Crystal & Symmetry & Functional & Remark & net magnetization [μB per atom] \\
\hline
CdI2-type SnSe2 & - & HSE06+D3 & - & 0.00 \\
Ti2NbO6 & P42/mnm, No. 136 & r2SCAN+rVV10 & - & 0.11 \\
La2W3O12 & C2/c, No. 15 & r2SCAN & - & 0.00 \\
Cu3NbTe3S & R3m, No. 160 & r2SCAN & - & 0.00 \\
ThMnAl & Imma, No. 74 & r2SCAN+rVV10 & - & 0.00 \\
Nb3SeS3 & P63/m, No. 176 & r2SCAN+rVV10 & - & 0.00 \\
Bi2Se2S & R-3m, No. 166 & r2SCAN+D4 & - & 0.00 \\
YbPb & P4/mmm, No. 123 & r2SCAN & - & 0.00 \\
YPt2Sn & P63/mmc, No. 194 & r2SCAN & - & 0.00 \\
CaHoV2O6 & Pc, No. 7 & r2SCAN+U & 4f moments left out & 0.30 \\
Cu2AlSe3 & Cc & HSE06 & - & 0.03 \\
Cu2ZnSiTe4 & Pmn21, No. 31 & HSE06+D3 & - & 0.00 \\
Bi5Se5S2 & C2/m, No. 12 & r2SCAN+rVV10 & - & 0.00 \\
KCa(CO3)F & P-6m2, No. 187 & r2SCAN & - & 0.00 \\
PtSi & P213, No. 198 & r2SCAN & - & 0.00 \\
Mn3Fe2SiC & Cmcm & r2SCAN & - & 0.00 \\
CuHg2InS4 & I-4, No. 82 & HSE06 & - & 0.00 \\
ordered AgAlTe1.5Se0.5 & C2, No. 5 & r2SCAN+rVV10 & - & 0.00 \\
BaCdGa3 & I-4m2, No. 119 & r2SCAN & - & 0.00 \\
SrAg2GeS4 & I222, No. 23 & r2SCAN & - & 0.00 \\
CaPd6Sb4 & P-6m2, No. 187 & r2SCAN & - & 0.00 \\
OsP4 & P21/c, No. 14 & r2SCAN & - & 0.00 \\
CsYZnTe3 & Cmcm, No. 63 & r2SCAN & - & 0.00 \\
Cs2Te3 & Pnma & HSEsol & - & 0.00 \\
α-GaN & - & r2SCAN+rVV10 & - & 0.00 \\
LaRhGa4 & Pmma, No. 51 & r2SCAN+rVV10 & - & 0.00 \\
Tb2MnC4 & Ibam, No. 72 & r2SCAN & 4f moments left out & 0.00 \\
wurtzite-derived Zn2PN3 & - & HSE06 & - & 0.00 \\
Cu(IO3)2 & P21, No. 4 & r2SCAN+U+rVV10 & - & 0.00 \\
Ag2Au8In & C2/m, No. 12 & r2SCAN & - & 0.00 \\
La3Ga5O12 & Ia-3d, No. 230 & HSE06+D3 & - & 0.00 \\
Tb5Zn2Sb & I4/mcm, No. 140 & r2SCAN & 4f moments left out; the magnetic order is undecided & 0.04 \\